Task: estimate the optB88-vdW//rev-vdW-DF2 result for the reaction Rh(EtCp)(chd)* → Rh(chd)* + (EtCp)* on Rh(100) (chd: 1,3-cyclohexadiene) (remark: this method puts whole depositions too far uphill).
Answer: ΔEr (each adsorbed species calculated separately) -2.83 eV

Q: What does r2SCAN meta-GGA give for layered hexagonal (held flat) GaN with Zn on 25% of the cation sites and Sn on 25% of the cation sites (stress-free, one quasi-random Ga24Zn12Sn12N48 cell) (remark: not checked against measurements)?
A: The a-axis length is 3.414 Å and the cell parameter c is 4.843 Å.

Task: estimate the PBEsol ΔSCF on r2SCAN+rVV10 geometries result for an N atom (in C11H24HfN3; bonded to H, 2 C and Hf; donating an H bond to O) of reacted HfCp(NMe2)3 (turned into C11H24HfN3 (with H from the slab, on O)) on SiO₂ (amorphous, 4.1 surface OH per nm²) (at a coverage of 0.69/nm²) (remark: not checked against measurements; one small patch, and a learned potential made the glass; the surface is metastable, as it has a lower form; other products may be lower).
Answer: N 1s core-level shift (CLS) vs. N bonded to 2 C and Hf in gas-phase CpHf(NMe2)3, averaged over 3 such atoms 1.99 eV

Q: What does ωB97X-D3(BJ) give for the TS for the homogeneous vapor-phase exchange of ligands that converts VOCl₃ and SiH₂I₂ into VOCl₂I and SiH₂ClI (singlet pathway)?
A: The bond-breaking V···Cl distance is 2.43 Å, the MBO of the breaking V–Cl bond is 0.60, the bond-breaking Si···I distance is 2.71 Å, the MBO of the breaking Si–I bond is 0.63, the length of the developing vanadium–iodine bond is 2.66 Å and the Mayer bond order of the forming V-I bond is 0.83.

Q: What does HSE06 on r2SCAN geometries give for an O atom (neighbours Ga at 1.93 Å (which has 4 O), Ga at 1.97 Å (4 O), In at 2.34 Å (5 O), In at 2.36 Å (6 O); 3.12 Å from the defect) at an O vacancy holding one H (charge 0; as H on metal; the missing O was bonded to 1 In, 1 Ga and 1 Zn; nearest metals Zn at 1.7 Å, Ga at 2.0 Å, In at 2.6 Å, Ga at 3.1 Å and Ga at 3.3 Å) in amorphous phase of In-Ga-Zn-O with 1:2:1 cation stoichiometry (remark: a learned potential made the glass; it may ionize in a larger cell; this form is never the stable one in HSE06)?
A: The s-channel spin population in the atom's projector augmented-wave sphere is 0.006 electrons and the np↑ − np↓ within the atomic PAW sphere is 0.038 electrons.

Q: What does r2SCAN meta-GGA give for chromium diffusion by exchange with a vacancy in IrAl (Pm3̄m) (on the Al sublattice, in a pair with one Al vacancy) (remark: this method missed its lab check; the ideal crystal is unstable in this method)?
A: The extrinsic diffusion activation energy (fixed vacancy concentration) is 3.56 eV.

Q: What does LAK on r2SCAN geometries give for a Ga atom (bonded to 4 O; 3.73 Å from the defect) at interstitial H (charge -1; as H on metal; nearest metals Zn at 1.7 Å, Zn at 1.8 Å, Zn at 2.8 Å, Zn at 3.3 Å and Zn at 3.4 Å) in Ga-Zn-O in the amorphous phase (Ga:Zn at. ratio 1:5) (remark: such values missed their lab check; a learned potential made the glass; usually not the lowest form at this charge; the sign means little, as η is near 1)?
A: The ⁷¹Ga quadrupole coupling constant (C_Q) is -9.9 MHz.

Task: estimate the HSE06 on r2SCAN geometries result for an O atom (bonded to 3 In and 1 Ga; 3.53 Å from the defect) at interstitial H (charge -1; as H on metal; nearest metals In at 1.8 Å, Ga at 2.3 Å, In at 2.9 Å, In at 2.9 Å and In at 3.7 Å) in amorphous In-Ga-Zn oxide (In:Ga:Zn = 10:1:1) (remark: such values missed their lab check; a learned potential made the glass; usually not the lowest form at this charge).
Answer: C_Q(¹⁷O) -1.78 MHz

Q: What does r2SCAN molecular dynamics give for the recoil ejection of HfBr from the surface of monoclinic-phase HfO₂ (1̄11), bare prior to replacing O with 2 Br (3.1 per square nanometre) (Hf at z_top − 2.50 Å (z_top = highest atom), HfBr kicked as one unit along the outward normal with its shared ligands, bonded to the surface via 4 Hf-O, 1 Hf-Br and 1 Br-Hf, A = 1.31 nm², T = 0 K, 27.44 eV recoil, single trajectory, fragment = kicked atoms + ligands that went with them − any that came off)?
A: The backward pull on the departing fragment at 101.82 fs is 6.17 eV/Å, the backward pull on the departing fragment at 123.02 fs is -0.33 eV/Å, the backward pull on the departing fragment at 148.61 fs is 5.05 eV/Å, the backward pull on the departing fragment at 177.53 fs is -1.47 eV/Å, the backward pull on the departing fragment at 210.26 fs is -0.95 eV/Å and the backward pull on the departing fragment at 239.96 fs is 2.45 eV/Å.

Q: What does r2SCAN on r2SCAN+rVV10 geometries give for a freestanding ZrO₂ membrane with (001) faces and 6 cation layers, derived from the polar oIII polymorph (Pca2_1) (polar axis ∥ c, 1×2 cell (53 Å²), per cell: 2 OH⁻ added on the (+) face, as many H⁺ on the (−) face, 2 mid-film Zr replaced by Ga, 1 O vacancy) (remark: not checked against measurements; the doped film is only metastable; includes a rearrangement of a face; sensitive to the arrangement of H; its sign can depend on which middle layer the dopants took)?
A: The change in E_vac(positive polar face) − E_vac(negative polar face) due to doping is -0.84 eV.

Q: What does DD-r2SCAN give for a silicon dopant on an indium site paired with a carbon dopant on a phosphorus site in zinc-blende InP (most stable geometry for each charge state)?
A: The defect relaxation volume for q = 0 is -41.9 Å3, the biaxial strain coefficient of the formation energy, (001) plane, tensile strain positive, charge state q = 0 is 169 meV/%, the lowest slope of formation energy vs. tensile strain among defect orientations, uniaxial stress along [110], charge 0 is 74 meV/% and the highest slope of formation energy vs. tensile strain among defect orientations, uniaxial stress along [110], charge 0 is 94 meV/%.

Q: What does detailed balance with unit sticking on r2SCAN+rVV10//rev-vdW-DF2 give for HCHO on the Al/Cu-terminated (101) facet of the θ phase of CuAl₂ (remark: the same calculation in rev-vdW-DF2 missed its lab check on binding energies)?
A: The log10 of the desorption rate constant in s⁻¹ at 200 °C is -1.1, the log10 of the desorption rate constant in s⁻¹ at 300 °C is 2.1 and the log10 of the desorption rate constant in s⁻¹ at 400 °C is 4.3.

Q: What does optB88-vdW//rev-vdW-DF2 give for Si₃H₈* dissociation to SiH₃SiHSiH₃* + H* on the Ru/Si termination of CsCl-type RuSi(110), Si-precovered at 14.4 nm⁻² (cell cross-section 0.97 nm^2) (remark: the same calculation in rev-vdW-DF2 missed its lab check on clean surfaces' barriers; the surface itself rearranges)?
A: The intrinsic activation energy of the surface step, from the adsorbed reactant is 0.67 eV, the Ea of the reverse step, with the products adsorbed apart as the reference is 1.34 eV and the TS energy vs. gas-phase reactant is 0.03 eV.

Task: estimate the r2SCAN+rVV10 result for a parallel bilayer of CdI2-type ZnBr2 on ZrS2 in AbC BcA stacking (sites lettered from the bottom, anions in capitals, strained to a common lattice) (remark: not checked against measurements).
Answer: relative energy with respect to AbC AbC stacking 9.14 meV per unit cell, distance from the top atomic plane of the lower layer to the bottom atomic plane of the upper layer 3.215 Å, electrostatic potential step Δφ across the slab (vacuum above minus below) 55.9 mV, rigid-layer shear mode frequency 13.4 cm^-1, layer-breathing mode (LBM) frequency for rigid layers 33.0 cm^-1 and electron transfer between the layers (positive when the upper layer gains electrons) -1.65 ×10¹² cm⁻²

Task: estimate the r2SCAN ΔSCF on r2SCAN+rVV10 geometries result for a Mo atom (bonded to 6 F, and to O of the surface) of intact adsorbed MoF6 on hydroxylated anatase TiO2(001), with 4.7 terminal OH per nm² (coverage 0.78 per nm²) (remark: not checked against measurements; the real surface's full reconstruction is left out; at best metastable, as a reacted form is lower; less sure for a transition metal in a compound).
Answer: initial-state Mo 3d5/2 chemical shift referenced to Mo bonded to 6 F atoms in the free MoF₆ molecule -0.82 eV

Task: estimate the r2SCAN ΔSCF on HSE06 geometries result for an O atom (bonded to 4 Ga at 1.85 to 2.17 Å; 5.0 Å from the defect's centre; 3.4 Å into the β-Ga2O3 from the interface) at an O vacancy (charge 0; 3.1 Å into the β-Ga2O3 from the interface) in a stack of amorphous Al2O3 on β-Ga2O3(-201) (remark: atoms' shifts narrowly missed their lab check; one small model of the interface; the glass has partly ordered).
Answer: O 1s binding energy shift with respect to the same atom without the defect 0.02 eV

Q: What does B3LYP-D4/C-PCM with 12 explicit outer waters give for the aqueous [Zr(C₄H₃O₆)(OH)₂(H₂O)₂]⁻ ion (pentagonal bipyramidal, singlet, ligand bound by 1 alcohol O, 1 alcohol OH and 1 carboxyl O, protonated at coordinated alcohol O; ligand, in any protonation state: L-tartrate)?
A: The average Zr–O_alc distance is 2.098 Å, the mean zirconium–carboxyl oxygen bond length is 2.211 Å, the mean d(Zr–OH, alcohol) is 2.384 Å, the mean Zr–OH bond distance is 2.056 Å, the average Zr–O distance to the coordinated water molecules is 2.276 Å and the count of donated hydrogen bonds to outer-sphere water is 4.

Task: estimate the r2SCAN+rVV10 result for a surface Pt atom (bonded to 9 Pt, and to C of the adsorbate; 0.2 Å above the adsorbate-free surface's top heavy atom; one of 2 alike) beside reacted AlEt3 (split into C2H5Al (on Pt) and 2 × C2H5 (on Pt)) on bare Pt(111) (coverage 0.94 per nm²) (remark: other products may be lower).
Answer: length of the shortest platinum–platinum bond 2.77 Å, longest Pt–Pt bond 2.96 Å and Pt–C(ads) bond length 2.07 Å

Q: What does r2SCAN+rVV10 give for a 5-atom Sb cluster on bare wurtzite ZnO(10-10) (lowest heaped or upright form)?
A: The min. d(Sb–Sb), intracluster is 2.76 Å, the shortest interatomic distance to O in the surface is 2.05 Å, the cluster net charge from Bader analysis is 0.78 e, the Hirshfeld net spin population N↑ − N↓ of the cluster is 0.9 Bohr magnetons and the cluster adhesion energy referenced to the unrelaxed gas-phase cluster in its supported shape (positive means bound) is 4.52 eV.

Q: What does HSE06 hybrid DFT give for the hydrogen interstitial paired with an arsenic-on-gallium antisite in zinc-blende GaAs (charge 0, spin 1/2, about C3v symmetry, nucleus: As with 1 H at 1.56 Å and 3 As at 2.52 Å, part of the defect, 2.52 Å from the atom with the most spin) (remark: this charge is never the stable one)?
A: The CQ(⁷⁵As) is -73.9 MHz, the ηQ is 0.00, the atomic spin population (Voronoi partitioning) is 0.084 electrons, the net s-electron spin within the atom's projector augmented-wave sphere is 0.106 electrons and the Np↑ − Np↓ in the atom's PAW sphere is -0.009 electrons.

Q: What does BEEF-vdW on rev-vdW-DF2 geometries give for an ordered monolayer of the alkene C20H40 (C-H* + R-CH=CH2 → C-CH2CH2R*, R = octadecyl) on diamond(111), with one H on each top C atom (remark: this kind of calculation missed its lab check)?
A: The SAM packing density with the lowest energy per adsorbate (3.65 vs 4.56 vs 5.21) is 3.65 molecules/nm².

Task: estimate the ωB97M-V/SMD//B3LYP-D4 result for the first intermediate in the aqueous cleavage of the Si-B bond of SiF3-BH3⁻ (a cluster model of boron-doped silicon) by HF2⁻ (3 further explicit waters, etchant at 1 mol/L, associative path; at this point: adduct) (remark: continuum solvation is poor at so high a charge).
Answer: bond order (Wiberg) of the Si–B linkage to the departing fragment 0.95, IAO charge on the central Si atom 1.72 e and IAO atomic charge on the departing B atom -0.86 e

Task: estimate the BEEF-vdW on rescaled rev-vdW-DF2 geometries result for substitutional Mo at a top-layer Co site of the Co/Si-terminated CoSi₂(110) surface (remark: the same calculation in rev-vdW-DF2 missed its lab check on pure metals; reference state: metastable, as the impurity lies lower away from the site).
Answer: segregation energy E_seg with respect to the same type of site at a depth of 3.8 Å (negative if this site is favoured) -0.72 eV

Q: What does HSE06 hybrid DFT give for Ti on B's site in BN (F-43m) (in its lowest form at each charge) (remark: not checked against measurements)?
A: The trap level Et − Ev (+/0) is 3.26 eV, the pressure coefficient of the energy separation from the VBM up to the (+1/0) level is 5 meV/GPa and the pressure dependence of the (+1/0) level depth below EC, d(EC − ET)/dP is -2 meV/GPa.

Task: estimate the r2SCAN meta-GGA result for Cr migration by the vacancy mechanism in TaN (P-62m) (on Ta's site, paired with a vacancy of Ta) (remark: this method missed its lab check; may not be converged with the cell's size).
Answer: extrinsic diffusion activation energy (fixed vacancy concentration) 4.08 eV

Q: What does CCSD(T)//ωB97X-D3(BJ) give for the reaction MoO₂Br₂(g) + Si₂Cl₆(g) → MoO₂(SiCl₃)Br(g) + SiBrCl₃(g) (remark: not checked against measurements; a species has a lower, rearranged form)?
A: The reaction enthalpy ΔHr (298 K) is 37.3 kJ mol⁻¹.

Q: What does r2SCAN with HSE06 band edges give for a bismuth dopant on an aluminum site in luzonite Ga₃AlAs₄ (ordered phase of the alloy) (remark: spin-orbit coupling matters here, and is left out)?
A: The trap level Et − Ev (2+/+) is 0.36 eV, the trap depth Ec − Et (2+/+) is 1.31 eV, the trap level Et − Ev (+/0) is 0.91 eV and the trap depth Ec − Et (+/0) is 0.77 eV.

Q: What does r2SCAN+rVV10 give for Hf₀.₅Zr₀.₅O₂, tetragonal, S.G. P42/nmc, 6.25% of cation sites occupied by Sn (epitaxial constraint: polar phase (111), biaxial strain +2%, orientation of lowest energy for this phase, 1 SQS, Hf₁₅Zr₁₅Sn₂O₆₄) (remark: the tetragonal cell is distorted, and is tetragonal only on average)?
A: The ECN of O is 3.2 and the average bond length lav of O is 2.129 Å.

Task: estimate the LAK on r2SCAN geometries result for an O atom (bonded to 4 In; 3.12 Å from the defect) at an O vacancy holding two H (charge 0; as two H on metals; the missing O was bonded to 4 In; nearest metals In at 2.1 Å, In at 2.2 Å, In at 2.4 Å, In at 2.9 Å and In at 3.9 Å) in amorphous In2O3 (remark: such values missed their lab check; a learned potential made the glass).
Answer: C_Q(¹⁷O) 3.53 MHz

Task: estimate the rev-vdW-DF2 result for subsurface interstitial B under the Si-terminated NiSi2(111) surface (2.0 B atoms/nm², most stable site 2.58 to 5.16 Å deep).
Answer: Δz of B from the topmost clean-surface atoms (positive outward) -3.94 Å, shortest d(B–Si) 1.87 Å, shortest d(B–Ni) 2.02 Å and B Bader charge -1.14 e

Task: estimate the transition-state theory with Eckart tunneling on r2SCAN-D4//ωB97X-D3(BJ) result for the gas-phase protolysis Pt(CH3)2(cod) + HBr → Pt(CH3)(cod)Br + CH4 (cod: 1,5-cyclooctadiene) (remark: the same calculation in ωB97M-V missed its lab check on rates).
Answer: log₁₀ of the rate coefficient in cm³ molecule⁻¹ s⁻¹ at 100 °C in the high-pressure limit -15.8, log₁₀ of the rate coefficient in cm³ molecule⁻¹ s⁻¹ at 200 °C in the high-pressure limit -15.4, log₁₀ of the rate coefficient in cm³ molecule⁻¹ s⁻¹ at 300 °C in the high-pressure limit -15.1 and log₁₀ of the rate coefficient in cm³ molecule⁻¹ s⁻¹ at 400 °C in the high-pressure limit -14.9

Q: What does r2SCAN+rVV10 give for the band of the Ir-H stretch of IrH bonded to 9 Ir (one mode per cell) at the reacting site after the step GeH4 → GeH3* + H* on bare Ir(111) (1.0 nm² cell) (remark: such values missed their lab check in r2SCAN+rVV10; the product may have lower forms)?
A: The harmonic vibrational wavenumber ν̃ is 2194 cm^-1, the band position with Morse anharmonic correction is 2110 cm^-1 and the harmonic wavenumber after deuteration (H → D) is 1555 cm^-1.